Calculated properties

crystal & space group & case & functional & remark & result \\
\hline
clean Al(110) surface after addition of 8.9 O/nm² & - & recoil ejection of O from the surface, kick along the outward normal to the O atom, which has 2 O-Al bonds to the surface and is outermost, 0.90 nm² cell at 0 K, one trajectory after a recoil of 11.0 eV & r²SCAN molecular dynamics & - & restoring force on the oxygen atom at t = 60.84 fs 0.50 eV/Å; restoring force on the oxygen atom at t = 79.02 fs 0.19 eV/Å \\
amorphous Ta3N5 & - & reaction Ta-N + HBr → Ta-Br + H-N of one molecule with one Ta-N bond, at one 2.12 Å bond picked as typical, with the attacked Ta bonded to 6 N, and the leaving N to 4 Ta at angles of 88°, 99° and 171° to the bond & r²SCAN+rVV10 & a learned potential made the glass & calculated electronic gap of the cell at k = 0 before the gas molecule enters 1.62 eV; calculated Γ-point band gap of the supercell in the pre-reaction complex 1.63 eV; calculated band gap E$_g$ of the simulation cell (Γ point, product) 1.57 eV \\
Sn_Ga point defect close to the interface of amorphous Al$_2$O$_3$ on amorphous InGa$_3$Zn$_2$O$_8$ & - & 4.3 Å into the amorphous InGa3Zn2O8 from interface 1, at a site bonded to 4 O & HSE06 & one site in one model; shallow levels aren't counted; includes a wider rearrangement of the stack & lowest-formation-energy charge state across the whole amorphous InGa$_3$Zn$_2$O$_8$ band gap 1 e \\
In-Ga-O in the amorphous phase (In:Ga at. ratio 1:2) & - & In atom (bonded to 6 O; 2.46 Å from the defect) (the lower in coupling of 2 such) at interstitial H (charge +1; as a hydroxyl; nearest metals In at 2.5 Å, In at 2.5 Å, In at 2.7 Å, Ga at 2.7 Å and Ga at 2.7 Å) & LAK on r²SCAN geometries & such values missed their lab check, which had only other elements; a learned potential made the glass; the sign means little, as η is near 1 & ¹¹⁵In quadrupolar coupling constant C_Q -195 MHz \\
cubic BAs & F$\bar{4}$3m, No. 216 & complex formed by Si replacing As and a H interstitial, charge 0, Cs symmetry & r2SCAN & - & defect bond length d_H-B from a single-k-point calculation in the 64-site supercell 1.215 angstrom; defect bond length d_Si-H from a single-k-point calculation in the 64-site supercell 1.579 angstrom; total spin magnetic moment 0 μB \\
a-GeSe$_2$ & - & reaction Ge-Se + HCl → Ge-Cl + H-Se of one molecule with one Ge-Se bond, at one 2.36 Å bond picked as typical, with the attacked Ge bonded to 4 Se, and the leaving Se to 2 Ge at an angle of 102° to the bond & rev-vdW-DF2 on r²SCAN+rVV10 geometries & not checked against measurements; a learned potential made the glass & insertion energy of the intact molecule from the gas phase to a site beside the bond in the empty glass 0.40 eV \\
gaseous SnOCl & - & name: chlorooxotin & binary-encounter-Bethe (BEB) theory on G0W0 levels//ωB97X-D3(BJ) & not checked against measurements & total electron-impact ionization cross section at 100 eV 8.54 Å²; total electron-impact ionization cross section at 200 eV 6.63 Å²; total electron-impact ionization cross section at 500 eV 3.82 Å²; total electron-impact ionization cross section at 1000 eV 2.30 Å² \\
second transition state of F⁻ attack on the GaN model cluster GaCl$_2$(H$_2$O)-NHGa(OH)$_2$(H$_2$O) in aqueous solution (Ga–N cleavage pathway) & - & 3 further explicit waters, etchant at 1 mol/L, a path on which the metal first binds the new group; at this point: Ga-N breaks & B3LYP-D4/C-PCM & - & internuclear distance of the scissile Ga–N bond to the leaving group 3.253 angstrom; abs(ν$_{imag}$) 73 cm-1 \\
pristine (110) facet of Mo & - & ordered monolayer of the thiol C11H25NS (R-SH → RS* + ½ H2, R = 11-aminoundecyl), 3.58 molecules per nm², 1 per cell & optB88-vdW on rev-vdW-DF2 geometries & not checked against measurements; noisy by about 0.05 eV & Φ$_{bare}$ 4.85 eV \\
reaction Ru(tmm)(CO)3* → Ru(tmm)(CO)2* + CO* on Al-terminated RuAl(100) precovered with 14.9 Al per nm² & - & 1.61 nm² cell, tmm: trimethylenemethane & rev-vdW-DF2 & this method missed its lab check on clean surfaces' barriers; the surface itself rearranges; an adsorbed state may be short-lived; the saddle has no imaginary mode on a rigid slab; the layer is metastable & activation barrier relative to the adsorbed reactant 0.10 eV \\
amorphous Al2SiO5 & - & one Ne atom, at one cell's bottleneck, in a ring of 4 Al, 2 Si and 6 O atoms, centred 1.86 Å from the nearest atom of the undisturbed glass, closest contact Ne to O 2.25 Å, at the transition state & r²SCAN+rVV10 & a learned potential made the glass & net atomic charge on Ne (Bader) -0.06 e; maximum displacement magnitude among the glass matrix atoms 0.51 angstrom; strain energy of the glass network 0.60 eV \\
zinc-blende Si$_{0.5}$Ge$_{0.5}$ & F$\bar{4}$3m, No. 216 & Zn interstitial, an ordered alloy, charge +1, spin 1/2, about Td symmetry & PBEsol on HSE06 geometries & another electronic state than HSE06's; not a gapped ground state in this method & spin population summed over all Ge atoms 0.51 electrons; spin population summed over all Si atoms 0.50 electrons; spin population summed over all Zn atoms 0.00 electrons \\
In-doped layered hexagonal GaN (16.7% of cation sites, layers held flat) & - & clamped to the wurtzite phase's (0001) plane at -2% biaxial strain, one quasi-random Ga40In8N48 cell & HSE06 on r²SCAN+rVV10 geometries & not checked against measurements & energy above the wurtzite film 632.5 meV per formula unit \\
a 2-atom Mg cluster on bare WC(0001), ending in W & - & unreacted with the surface & RPBE & the same calculation in r2SCAN+rVV10 missed its lab check; the heaped form may be barely stable, or a saddle & ΔE(upright or heaped − flat-lying) 1.13 eV \\
β-Si$_3$N$_4$ & P6$_3$/m, No. 176 & Fe interstitial, neutral, 2 unpaired electrons, 1e20 defects/cm³, 300 K, relaxation-time approximation & HSE06 (partly with r²SCAN force constants) + T-matrix and Boltzmann transport & the same calculation in r2SCAN missed its lab check; leaves out scattering by the defect's spin or reorientation; may not be converged in the phonon mesh; this method makes the pure crystal's conductivity far too high & frequency below which phonons carry 50% of the heat 5.2 THz; phonon MFP Λ at κ$_{cum}$/κ$_L$ = 50% 180 nm \\
Co(CH$_2$CHCH$_2$)(CO)$_3$* → Co(CO)$_3$* + CH$_2$CHCH$_2$* on Si-terminated CoSi$_2$(111) with 2.7 N(CH$_3$)$_2$ nm⁻² preadsorbed & - & 1.49 nm² cell & harmonic transition-state theory on RPBE//rev-vdW-DF2 & the path may rise further; a lower path may have been missed; only an estimate, as no saddle converged; may be too fast, as any rise to the separated fragments isn't counted & log10 of the reactive sticking coefficient at 300 °C, neglecting site blocking by the layer -21.5 \\
In-Ga-O in the amorphous phase (In:Ga at. ratio 1:1) & - & O atom (bonded to 2 In and 1 Ga at 1.83 to 2.15 Å), defect-free, quenched sample 8 & r²SCAN with semicore states & such values missed their lab check; a learned potential made the glass & nuclear quadrupole coupling constant C_Q of ¹⁷O 4.15 MHz \\
activated complex in the gas-phase protolytic reaction between Ru(CH$_3$O)F$_4$ and CH$_3$OH that yields Ru(CH$_3$O)$_2$F$_3$ and HF & - & doublet path & ωB97X-D3(BJ) & spin-contaminated & H-F distance (forming bond) 1.08 angstrom; Mayer bond order of the developing hydrogen–fluorine bond 0.61 \\
non-crystalline In–Ga–Zn oxide with [In]:[Ga]:[Zn] = 5:1:3 & - & O atom (bonded to 2 In, 1 Ga and 1 Zn; 2.86 Å from the defect) at interstitial H (charge -1; as a hydroxyl; nearest metals Ga at 2.3 Å, Zn at 2.4 Å, In at 2.7 Å, Zn at 2.8 Å and In at 2.9 Å) & r2SCAN & such values missed their lab check; a learned potential made the glass; it may ionize in a larger cell; metals trap two of the electrons, and in HSE06 such forms are almost never as stable as charge +1; includes a lasting rearrangement of the glass & nuclear quadrupole coupling constant C_Q of ¹⁷O 3.33 MHz; EFG asymmetry parameter η 0.77 \\
Al$_{0.67}$Sc$_{0.33}$N in the NaCl (B1) structure containing 8.33% calcium and 8.33% hafnium on the metal sites & - & stress-free, one quasi-random Al24Sc16Hf4Ca4N48 cell & r2SCAN & not checked against measurements & a 4.346 angstrom \\
self-trapped holes (a peroxide at charge +2) in amorphous In-Zn oxide (In:Zn = 5:1) & - & mean over sites at the top of the valence band, Fermi level at the conduction band minimum, against the perfect film & r2SCAN & a learned potential made the glass; not checked against measurements, and a related check on crystals missed & E^f (q = +2) 1.65 eV \\
alpha-quartz SiO2 & P3221 & Te on O's site, charge +1, spin 1/2, about C1 symmetry, nucleus: O with 2 Si at 1.63 Å, 3.11 Å from the atom with the most spin & r²SCAN on HSE06 geometries & in a test radical the isotropic part was over 25% off the all-electron value & ¹⁷O isotropic hyperfine coupling constant -32.5 MHz; ¹⁷O anisotropic HFCC A$_{aniso}$ (A∥ = A$_{iso}$ + 2A_aniso) -6.03 MHz \\
In-Ga-O in the amorphous phase (In:Ga at. ratio 3:1) & - & O atom (neighbours In at 2.09 Å (which has 5 O), In at 2.11 Å (6 O), In at 2.27 Å (6 O), In at 2.40 Å (6 O); 2.71 Å from the defect) at interstitial H (charge -1; as H on metal; nearest metals Ga at 1.6 Å, In at 2.4 Å, In at 3.1 Å, In at 3.3 Å and Ga at 3.6 Å) & r2SCAN & not checked against measurements; a learned potential made the glass; usually not the lowest form at this charge; includes a lasting rearrangement of the glass; without the cell's charged background, about 0.2 eV higher per unit of positive charge; with the core hole its sign may differ & initial-state O 1s core-level binding energy shift relative to the O average in the defect-free film -0.37 eV; O 1s binding energy shift in the initial-state approximation, relative to the same atom without the defect -0.35 eV \\
non-crystalline In–Ga–Zn oxide with [In]:[Ga]:[Zn] = 5:1:6 & - & Zn atom (bonded to 3 O and 1 H; to 4 O without the defect; 1.74 Å from the defect) at an O vacancy holding one H (charge +1; as H on metal; the missing O was bonded to 1 In and 2 Zn; nearest metals Zn at 1.9 Å, Zn at 2.0 Å, In at 2.3 Å, Zn at 2.8 Å and Zn at 3.1 Å) & LAK on r²SCAN geometries & such values missed their lab check; a learned potential made the glass; includes a lasting rearrangement of the glass & QCC C_Q for Zn-67 -26.9 MHz \\
amorphous HfO$_2$ film on a monolayer of MoS$_2$ & - & O atom (bonded to 3 Hf at 2.02 to 2.25 Å; 1.9 Å from the defect's centre; 4.9 Å into the amorphous HfO2 from the interface) at an O vacancy (charge +2; 5.1 Å into the amorphous HfO2 from the interface) in a stack & HSE06 on HSE06+D3(BJ) geometries & one small model of the interface; includes a wider rearrangement of the stack & IAO partial charge on O in the ground state -0.79 e \\
bixbyite Y$_2$O$_3$ & - & complex formed by Ca replacing Y and Si replacing Y, charge +1, C1 symmetry, local vibrational mode: the 3rd highest of 4, mainly a stretch of O-Si & PBEsol at r²SCAN's lattice & its lab check passed, but had no case like this & ω$_{harm}$ 740 cm-1 \\
uncovered Pt(111) surface & - & reaction OMe* → H2C=O* + H* (ligand's decomposition on a metal; following MeOH → OMe* + H), 1.07 nm² cell & transition-state theory on r²SCAN+rVV10 & its electronic state is in doubt & log₁₀ of the first-order rate constant for barrier crossing at 100 °C, in s⁻¹ 11.7; log₁₀ of the first-order rate constant for barrier crossing at 200 °C, in s⁻¹ 12.0 \\
interstitial F at the coincidence interface of Al-terminated θ-CuAl2(001) with Ta-terminated WC-type TaN(0001) & - & one solute atom per 1.08 nm², matched at 3:15 surface cells, rotated by 15°, TaN strained by 0.1% and -3.7% & PBEsol & the same calculation in r2SCAN missed its lab check; an idealized interface, with no sites tried inside the TaN; the conductor would break within itself first; the fracture surfaces are metastable & free-surface minus interface segregation energy per solute atom (Rice-Wang, negative = embrittling), with the solute on the CuAl$_2$ fracture surface -1.06 eV \\
solid W(C10H18F4P2)(CO)5 (C10H18F4P2 has SMILES CC(C)(C)P1C(F)(F)P(C(C)(C)C)C1(F)F) & - & molecular crystal, space group P21/c, 8 formula units per primitive cell & rev-vdW-DF2 & - & ⟨W–C⟩ 2.037 angstrom; ⟨W–P⟩ 2.517 angstrom; shortest intermolecular O···H distance 2.35 angstrom; shortest intermolecular F···H distance 2.39 angstrom; shortest intermolecular O···C distance 3.14 angstrom; shortest intermolecular W···O distance 4.06 angstrom \\
SiF$_3$CH$_3$(ads) → SiF$_2$CH$_3$(ads) + F(ads) on HfSi(210) (Si termination, b < c < a setting) & - & - & r²SCAN+rVV10//rev-vdW-DF2 & the same calculation in rev-vdW-DF2 missed its lab check; DFT didn't follow the whole path & activation barrier relative to the adsorbed reactant 0.52 eV; apparent activation energy relative to the gas-phase reactant -0.17 eV \\
amorphous In-Zn oxide (In:Zn = 1:2) & - & O atom (bonded to 2 In and 2 Zn; 3.32 Å from the defect) at an O vacancy (charge +2; the missing O was bonded to 1 In and 3 Zn; nearest metals Zn at 2.3 Å, In at 2.4 Å, Zn at 2.8 Å, Zn at 2.9 Å and Zn at 3.0 Å) & HSE06 on r²SCAN geometries & such values missed their lab check; a learned potential made the glass & nuclear quadrupole coupling constant C_Q of ¹⁷O 1.67 MHz \\
reaction SiF$_3$-OGa(OH)$_2$(H$_2$O) + HF (aqueous Si–O cleavage, Ga silicate cluster model) & - & 3 further explicit waters, etchant at 1 mol/L, associative path & LC-ωPBE-D3(BJ)/SMD//B3LYP-D4 & this method missed its lab check; in ωB97M-V/SMD it lies below a neighboring minimum, so is no barrier from that side; includes the metal's uptake of water; the metal may hold too few waters; forms with a further bridge, which can be much lower, were left out & ΔG$_{TS4}$ relative to the sum of the isolated reactants (H transfer, T = 25 °C) -28.5 kJ/mol \\